Simulation summary

AuCsO₂ (Cmcm, orthorhombic) was studied in r2SCANh, where its average volume per atom equals 24.5 Å3/atom.
FeVF6 (P4/mmm) was studied in r2SCAN+U, where its average volume per atom equals 14.4 Å3/atom.
Within r2SCAN+rVV10, Eu8Cl15F (Pm) is found to have an average volume per atom of 24.5 Å3/atom.
Within PBE, Eu₄MnS₅ (I4, tetragonal) is found to have an average volume per atom of 23.7 Å3/atom.